Calculated properties

With TASK, we obtain for the hydrogen interstitial (H_i) in the vicinity of the monolayer MoS<sub>2</sub>/a-HfO<sub>2</sub> interface (5.9 Å into the amorphous HfO2 from interface 2, bonded to 1 O at charge +1, bonded to 2 Hf at charge -1) (remark: one site in one model; shallow levels aren't counted) a stable charge across the gap of monolayer MoS2 of 1 e.